Calculated properties

PBEsol run on Ru2LaSb2 [I4/mmm, tetragonal], (101) slab, film thickness 8.2 Å finished: work function = 4.54 eV
HSE06 run on AuPt2La2 [P4/mbm, tetragonal], (101) slab, film thickness 12.1 Å finished: work function = 2.71 eV
PBEsol run on ZnPd2Ba6 [P-31m, trigonal], (11-20) slab, film thickness 3.9 Å finished: work function = 2.32 eV
PBEsol run on GaPt2Zr2Sb [I-42d, tetragonal], (110) slab, film thickness 4.4 Å finished: work function = 3.97 eV
LDA run on AgP2VS6, sheet (remark: not the ground state; doubtful) finished: work function = 5.59 eV
PBEsol run on LaAgZn2 [Pnma], (100) surface, 10.5 Å film finished: work function = 3.26 eV
SCAN+rVV10 run on B2 IrSc [Pm-3m, cubic], (110) slab, film thickness 13.5 Å finished: work function = 4.39 eV
BLYP run on LaSrO4 [Cm, monoclinic], (010) slab, film thickness 10.1 Å finished: work function = 3.77 eV